## Y₂Ir₃Zn [R-3m]
DFT (r2SCAN) results
field gradient Vzz (Ir): -27.8 ×10²¹ V/m²
field gradient's asymmetry (Ir): 0.82
quadrupole coupling size (Ir): 549 MHz
highest NQR line (Ir): 304 MHz